[r²SCAN] lithium holmium tetraphosphate (C2/c): CBM effective mass = 0.53 m_e
[r2SCAN+U] CsMo(SO4)2 (P-3): CBM effective mass = 8.10 m_e
[r2SCAN+rVV10] MgHg4S5 (I-4m2): CBM effective mass = 0.08 m_e
[r2SCAN+rVV10] Cs2CoNbS4 (P-1): CBM effective mass = 2.60 m_e
[r²SCAN] AgSe2O5 (Pbcn): CBM effective mass = 4.70 m_e
[r²SCAN] Fr4KLiGa2F12 (R-3m): CBM effective mass = 0.42 m_e
[r²SCAN] IrCdTlH6 (P312): CBM effective mass = 0.45 m_e
[r²SCAN] Na3PuO4 (Cmmm): CBM effective mass = 15.00 m_e
[r²SCAN] K2Cd(CO3)2 (R-3m): CBM effective mass = 0.60 m_e
[r2SCAN+rVV10] Cs2Zn3S4 (Ibam): CBM effective mass = 0.37 m_e
[r2SCAN+rVV10] Cu2SiTe3 (Cc): CBM effective mass = 0.34 m_e
[r2SCAN+rVV10] Cs4Rb3NaH8 (R-3m): CBM effective mass = 0.49 m_e
[r2SCAN+rVV10] Cs2TcI4Br2 (C2/m): CBM effective mass = 5.00 m_e
[r2SCAN+rVV10] Cs2Bi2NpS6 (C2/m): CBM effective mass = 24.00 m_e
[r2SCAN+rVV10] K3Ho2ScTe6 (C2/m): CBM effective mass = 0.59 m_e
[r²SCAN] Rb4BaSi3O9 (Ama2): CBM effective mass = 0.45 m_e